Calculated properties

With LAK with a full core hole on r2SCAN geometries, we obtain for an O atom (neighbours In at 2.13 Å (which has 6 O), In at 2.17 Å (5 O), In at 2.27 Å (6 O), In at 2.27 Å (6 O)) in amorphous indium zinc oxide with an atomic In:Zn ratio of 1:2 (defect-free, melt-quenched sample 3, broadened by 1 eV, energy scale aligned to the experimental peak of ZnO) (remark: not checked against measurements; a learned potential made the glass) a peak absorption cross section at the oxygen K edge (1st peak out of 3) of 1.05 Mb, an O K-edge XANES peak height (absolute cross section, 2nd of 3 peaks) of 0.99 Mb and a σ_peak (O K-edge XAS, peak 3 of 3) of 0.37 Mb.
Calculations on an O atom (neighbours Ga at 1.85 Å (which has 4 O), Zn at 2.04 Å (5 O), In at 2.10 Å (5 O)) in amorphous In-Ga-Zn oxide (In:Ga:Zn = 2:3:1) (defect-free, quenched sample 2, rearranged to a lower form, 1 eV broadening, energy scale calibrated to ZnO's measured peak) with r2SCAN with half a core hole (remark: not checked against measurements; a learned potential made the glass) yield a peak absorption cross section at the oxygen K edge (1st peak out of 3) of 1.01 Mb, an O K-edge XANES peak height (absolute cross section, 2nd of 3 peaks) of 0.93 Mb and a σ_peak (O K-edge XAS, peak 3 of 3) of 0.49 Mb.
Calculations on the mean spectrum of 8 random O atoms in amorphous indium zinc oxide with an atomic In:Zn ratio of 1:1 (defect-free, melt-quenched sample 7, broadened by 1 eV, energy scale aligned to the experimental peak of ZnO) with LAK with a full core hole on r2SCAN geometries (remark: not checked against measurements; a learned potential made the glass) yield a peak absorption cross section at the oxygen K edge (1st peak out of 2) of 0.82 Mb and an O K-edge XANES peak height (absolute cross section, 2nd of 2 peaks) of 0.74 Mb.
Calculations on an O atom (neighbours Zn at 1.99 Å (which has 4 O), In at 2.09 Å (6 O), In at 2.11 Å (4 O), In at 2.22 Å (6 O); 3.51 Å from the defect) at an O vacancy (charge 0; the missing O was bonded to 3 In; nearest metals In at 1.7 Å, In at 2.1 Å, In at 3.4 Å, In at 3.6 Å and In at 3.8 Å) in amorphous indium zinc oxide with an atomic In:Zn ratio of 2:1 (broadening width 1 eV, energies corrected to reproduce the experimental peak in ZnO) with LAK with a full core hole on r2SCAN geometries (remark: not checked against measurements; a learned potential made the glass; it may ionize in a larger cell) yield a peak absorption cross section at the oxygen K edge (1st peak out of 3) of 0.89 Mb, an O K-edge XANES peak height (absolute cross section, 2nd of 3 peaks) of 0.75 Mb and a σ_peak (O K-edge XAS, peak 3 of 3) of 0.47 Mb.
Calculations on an O atom (neighbours Ga at 1.87 Å (which has 5 O), Ga at 1.96 Å (5 O), Ga at 1.99 Å (5 O)) in amorphous indium gallium oxide with an atomic In:Ga ratio of 1:5 (defect-free, melt-quenched sample 4, broadened by 1 eV, energy scale aligned to the experimental peak of ZnO) with r2SCAN with a full core hole (remark: not checked against measurements; a learned potential made the glass) yield a peak absorption cross section at the oxygen K edge (1st peak out of 3) of 1.32 Mb, an O K-edge XANES peak height (absolute cross section, 2nd of 3 peaks) of 0.89 Mb and a σ_peak (O K-edge XAS, peak 3 of 3) of 0.40 Mb.
With LAK with a full core hole on r2SCAN geometries, we obtain for an O atom (of a hydroxyl; neighbours In at 2.11 Å (which has 5 O), In at 2.12 Å (6 O); H at 0.973 Å; 0.97 Å from the defect) at interstitial H (charge +1; as a hydroxyl; nearest metals In at 2.7 Å, In at 2.7 Å, In at 2.8 Å, Ga at 3.0 Å and Ga at 3.4 Å) in amorphous indium gallium oxide with an atomic In:Ga ratio of 1:1 (broadening width 1 eV, energies corrected to reproduce the experimental peak in ZnO) (remark: not checked against measurements; a learned potential made the glass) a peak absorption cross section at the oxygen K edge (1st peak out of 3) of 0.77 Mb, an O K-edge XANES peak height (absolute cross section, 2nd of 3 peaks) of 1.05 Mb and a σ_peak (O K-edge XAS, peak 3 of 3) of 1.02 Mb.
With r2SCAN with half a core hole, we obtain for an O atom (neighbours Zn at 1.90 Å (which has 4 O), In at 2.08 Å (5 O), In at 2.10 Å (6 O)) in amorphous In-Ga-Zn-O (In:Ga:Zn = 3:2:1) (defect-free, melt-quenched sample 6, broadened by 1 eV, energy scale aligned to the experimental peak of ZnO) (remark: not checked against measurements; a learned potential made the glass) a peak absorption cross section at the oxygen K edge (1st peak out of 3) of 0.91 Mb, an O K-edge XANES peak height (absolute cross section, 2nd of 3 peaks) of 0.67 Mb and a σ_peak (O K-edge XAS, peak 3 of 3) of 1.21 Mb.
With LAK with a full core hole on r2SCAN geometries, we obtain for an O atom (neighbours Zn at 1.97 Å (which has 4 O), In at 2.20 Å (3 O), In at 2.23 Å (6 O), In at 2.41 Å (6 O); 2.62 Å from the defect) at an O vacancy (charge 0; the missing O was bonded to 1 In and 2 Zn; nearest metals In at 1.3 Å, Zn at 1.7 Å, Zn at 2.7 Å, Zn at 2.8 Å and Zn at 3.2 Å) in amorphous In-Ga-Zn-O (In:Ga:Zn = 5:1:6) (broadening width 1 eV, energies corrected to reproduce the experimental peak in ZnO) (remark: not checked against measurements; a learned potential made the glass; includes a lasting rearrangement of the glass) a peak absorption cross section at the oxygen K edge (1st peak out of 2) of 1.28 Mb and an O K-edge XANES peak height (absolute cross section, 2nd of 2 peaks) of 0.73 Mb.
Calculations on an O atom (neighbours Ga at 1.90 Å (which has 5 O), In at 2.01 Å (4 O), In at 2.03 Å (5 O); 2.67 Å from the defect) at an O vacancy (charge 0; the missing O was bonded to 4 In; nearest metals In at 1.9 Å, In at 2.3 Å, In at 2.6 Å, In at 2.6 Å and In at 2.8 Å) in amorphous In-Ga-Zn oxide (In:Ga:Zn = 3:1:1) (1 eV broadening, energy scale calibrated to ZnO's measured peak) with r2SCAN with half a core hole (remark: not checked against measurements; a learned potential made the glass; it may ionize in a larger cell) yield a peak absorption cross section at the oxygen K edge (1st peak out of 4) of 0.65 Mb, an O K-edge XANES peak height (absolute cross section, 2nd of 4 peaks) of 0.75 Mb, a σ_peak (O K-edge XAS, peak 3 of 4) of 1.06 Mb and a photoabsorption cross-section σ at O K-edge peak 4 of 4 of 0.45 Mb.
Calculations on an O atom (neighbours Ga at 1.83 Å (which has 4 O), Zn at 1.85 Å (3 O), Zn at 2.01 Å (4 O); 2.59 Å from the defect) at an O vacancy (charge 0; the missing O was bonded to 2 Ga and 1 Zn; nearest metals Ga at 1.5 Å, Ga at 1.6 Å, Zn at 2.4 Å, Ga at 3.3 Å and Zn at 3.5 Å) in amorphous In-Ga-Zn-O (In:Ga:Zn = 1:3:6) (broadening width 1 eV, energies corrected to reproduce the experimental peak in ZnO) with r2SCAN with a full core hole (remark: not checked against measurements; a learned potential made the glass) yield a peak absorption cross section at the oxygen K edge (1st peak out of 3) of 1.04 Mb, an O K-edge XANES peak height (absolute cross section, 2nd of 3 peaks) of 0.72 Mb and a σ_peak (O K-edge XAS, peak 3 of 3) of 0.49 Mb.
Calculations on an O atom (of a hydroxyl; neighbours Ga at 1.86 Å (which has 4 O), Ga at 1.93 Å (4 O); H at 0.997 Å; 1.0 Å from the defect) at interstitial H (charge +1; as a hydroxyl; nearest metals Ga at 2.4 Å, Ga at 2.5 Å, Zn at 2.9 Å, Zn at 3.1 Å and Ga at 3.2 Å) in reduced-density amorphous InGaZnO4 (ρ = 5.24 g cm⁻³) (broadening width 1 eV, energies corrected to reproduce the experimental peak in ZnO) with r2SCAN with a full core hole (remark: not checked against measurements; a learned potential made the glass) yield a peak absorption cross section at the oxygen K edge (1st peak out of 2) of 1.59 Mb and an O K-edge XANES peak height (absolute cross section, 2nd of 2 peaks) of 0.49 Mb.
With r2SCAN with half a core hole, we obtain for an O atom (neighbours Ga at 1.79 Å (which has 4 O), Ga at 1.89 Å (5 O), Ga at 2.00 Å (6 O)) in amorphous indium gallium oxide with an atomic In:Ga ratio of 1:2 (defect-free, melt-quenched sample 2, broadened by 1 eV, energy scale aligned to the experimental peak of ZnO) (remark: not checked against measurements; a learned potential made the glass) a peak absorption cross section at the oxygen K edge (1st peak out of 4) of 1.34 Mb, an O K-edge XANES peak height (absolute cross section, 2nd of 4 peaks) of 1.03 Mb, a σ_peak (O K-edge XAS, peak 3 of 4) of 0.95 Mb and a photoabsorption cross-section σ at O K-edge peak 4 of 4 of 0.41 Mb.
With LAK with a full core hole on r2SCAN geometries, we obtain for an O atom (of a hydroxyl; neighbours Ga at 1.98 Å (which has 5 O), Zn at 1.98 Å (4 O), Zn at 2.00 Å (4 O); H at 1.019 Å; 1.02 Å from the defect) at interstitial H (charge +1; as a hydroxyl; nearest metals Zn at 2.3 Å, Ga at 2.3 Å, Zn at 2.4 Å, Ga at 2.6 Å and Ga at 2.6 Å) in amorphous Ga-Zn oxide (Ga:Zn = 1:1) (1 eV broadening, energy scale calibrated to ZnO's measured peak) (remark: not checked against measurements; a learned potential made the glass) an O K-edge XANES peak cross-section (only peak) of 1.77 Mb.
Calculations on an O atom (neighbours In at 2.13 Å (which has 5 O), In at 2.14 Å (5 O), In at 2.29 Å (5 O), In at 2.29 Å (5 O); 2.79 Å from the defect) at an O vacancy (charge +2; the missing O was bonded to 3 In and 1 Zn; nearest metals In at 2.0 Å, Zn at 2.2 Å, In at 2.2 Å, In at 2.9 Å and Zn at 3.1 Å) in amorphous In-Ga-Zn-O (In:Ga:Zn = 10:1:1) (broadening width 1 eV, energies corrected to reproduce the experimental peak in ZnO) with LAK with a full core hole on r2SCAN geometries (remark: not checked against measurements; a learned potential made the glass; includes a lasting rearrangement of the glass) yield a peak absorption cross section at the oxygen K edge (1st peak out of 3) of 1.14 Mb, an O K-edge XANES peak height (absolute cross section, 2nd of 3 peaks) of 0.80 Mb and a σ_peak (O K-edge XAS, peak 3 of 3) of 0.40 Mb.
With r2SCAN with half a core hole, we obtain for an O atom (of a hydroxyl; neighbours Zn at 2.01 Å (which has 4 O), Ga at 2.01 Å (5 O); H at 0.966 Å; 0.97 Å from the defect) at interstitial H (charge +1; as a hydroxyl; nearest metals Ga at 2.4 Å, Ga at 2.4 Å, Zn at 2.4 Å, Ga at 2.8 Å and Zn at 3.1 Å) in amorphous In-Ga-Zn-O (In:Ga:Zn = 1:4:1) (broadening width 1 eV, energies corrected to reproduce the experimental peak in ZnO) (remark: not checked against measurements; a learned potential made the glass) a peak absorption cross section at the oxygen K edge (1st peak out of 3) of 1.49 Mb, an O K-edge XANES peak height (absolute cross section, 2nd of 3 peaks) of 0.81 Mb and a σ_peak (O K-edge XAS, peak 3 of 3) of 0.83 Mb.
With r2SCAN with a full core hole, we obtain for an O atom (neighbours Zn at 1.91 Å (which has 4 O), Zn at 1.94 Å (4 O), Zn at 1.96 Å (4 O), Ga at 2.05 Å (4 O)) in amorphous Ga-Zn oxide (Ga:Zn = 1:2) (defect-free, quenched sample 7, 1 eV broadening, energy scale calibrated to ZnO's measured peak) (remark: not checked against measurements; a learned potential made the glass) a peak absorption cross section at the oxygen K edge (1st peak out of 2) of 1.17 Mb and an O K-edge XANES peak height (absolute cross section, 2nd of 2 peaks) of 0.42 Mb.